Q: What does r2SCAN give for Na4CuF6 (#2)?
A: The density is 3.12 g/cm³, the energy above competing phases is 39 meV/atom and the cohesive energy is 3.86 eV/atom.